According to DFT-LDA, orthorhombic Sb2Te3 (Pnma, orthorhombic) (ε_biax = +3% in the (100) plane) (remark: doubtful) has an average electron effective mass of 0.12 m_e.
At the WC level, PbGe2C3 (P3m1) shows an average electron effective mass of 0.11 m_e.